First-principles data

Task: estimate the ωB97M-V//r2SCAN+rVV10 with a CCSD(T) cluster correction result for the etch step (*O)2SiF2 + HF(g) + NH3(g) → (*O)SiF3 + *OH + NH3(g) (HF breaking the Si-O back bond, with NH3 as the proton's relay) on amorphous SiO2 with 4.1 OH per nm² (at a site where one Si atom starts bonded to F at 1.58, F at 1.58, O at 1.59, O at 1.61 Å, 1.45 nm² cell) (remark: not checked against measurements; one patch of a glass that a learned potential made; one site of one small amorphous model; the reference surface relaxed to a lower form; the surface is metastable, as it has a lower form).
Answer: reaction energy (from the separated reactants to the separated products) -0.26 eV

Q: What does optB88-vdW//rev-vdW-DF2 give for the reaction Al(CH3CH(CH2)CH3)2* → Al(CH3CH(CH2)CH3)* + CH3CH(CH2)CH3* on Al-terminated D023-ZrAl3(110) (remark: this method puts whole depositions too far uphill)?
A: The reaction energy (each species adsorbed separately) is -0.08 eV.